First-principles data

SevenNet-l3i5+D3(BJ) (machine-learned potential) predicts that LiTeO3F (C2/m) (remark: doubtful: it relaxed to a cell whose proportions differ from the given one's by over 8%) has a formation enthalpy of -1.4 eV atom⁻¹.

AM05 gives MgCd4Se5 (R3m) a formation enthalpy of -0.7 eV atom⁻¹.

PBEsol predicts that Mn2RuSi (F-43m) (remark: doubtful) has a formation enthalpy of -0.4 eV atom⁻¹.

OFR2 gives Ta3InC (Cmcm) (remark: doubtful: it includes the strain energy of another functional's geometry) a formation enthalpy of -0.3 eV atom⁻¹.

LDA gives Mg2GeSiN4 (I-4) (remark: doubtful: it includes the strain energy of another functional's geometry) a formation enthalpy of -1.1 eV atom⁻¹.

PET-OMat-S (machine-learned potential) predicts that Mn7Al2 (P-3m1) has a formation enthalpy of -0.2 eV atom⁻¹.

HSE06 predicts that NbW2MoB4 (Amm2) has a formation enthalpy of -0.6 eV atom⁻¹.

r2SCAN predicts that Sc6NiRu2Ir3 (C2/m) has a formation enthalpy of -0.9 eV atom⁻¹.

r2SCAN gives HfMoC2 (R3m) a formation enthalpy of -0.6 eV atom⁻¹.

r2SCAN+D3(BJ) predicts that CuAgB2O4 (C2) has a formation enthalpy of -1.6 eV atom⁻¹.

r2SCAN gives LaNi2Mg (R-3m) a formation enthalpy of -0.2 eV atom⁻¹.

PBEsol gives LaYPtGe (Amm2) a formation enthalpy of -1.0 eV atom⁻¹.